According to r2SCAN+rVV10, the Ag<sub>2</sub>CdSnSeS<sub>3</sub>(010) surface (space group Cm, No. 8) (remark: perhaps lowered by a distortion) has a surface energy of 0.57 J/m^2.

At the r2SCAN+rVV10 level, the (102) facet of tellurium pentoxide (Te<sub>2</sub>O<sub>5</sub>) (space group P2<sub>1</sub>, No. 4) shows a surface energy of 0.92 J/m^2.

According to DFT-r2SCAN, the CaMn<sub>4</sub>Al<sub>8</sub>(101) surface (space group I4/mmm, No. 139) has a surface energy of 1.47 J/m^2.

At the r2SCAN+rVV10 level, the Fe<sub>5</sub>Ir<sub>3</sub>(112) surface (space group Cmmm, No. 65) shows a surface energy of 2.99 J/m^2.

According to r2SCAN+rVV10, the MgZnSn<sub>2</sub>Sb<sub>4</sub>(211) surface (space group I-4, No. 82) has a surface energy of 0.64 J/m^2.

According to DFT-r2SCAN, the Ag<sub>2</sub>CdGeS<sub>4</sub>(010) surface (space group Pmn2<sub>1</sub>, No. 31) has a surface energy of 0.21 J/m^2.

At the DFT-r2SCAN level, the (101) facet of magnesium hydroxide fluoride (Mg(OH)F) (space group Pnma, No. 62) shows a surface energy of 0.59 J/m^2.

According to DFT-r2SCAN, the (201) surface of BiMg2O2(AsO4) (space group Cmcm) has a surface energy of 0.90 J/m^2.

At the DFT-r2SCAN level, the (110) surface of RuCu2Al7 (space group P4/mnc) shows a surface energy of 1.42 J/m^2.

At the r2SCAN+rVV10 level, the (010) surface of Si2ON2 (space group Cmc21) shows a surface energy of 2.42 J/m^2.

According to DFT-r2SCAN, the KSr<sub>3</sub>Nb<sub>4</sub>O<sub>12</sub>(310) surface (space group Im-3m, No. 229) has a surface energy of 1.45 J/m^2.

According to r2SCAN+rVV10, the Er<sub>2</sub>NiIn<sub>2</sub>Sn<sub>4</sub>(130) surface (space group Cmmm, No. 65) (non-spin-polarized) has a surface energy of 1.07 J/m^2.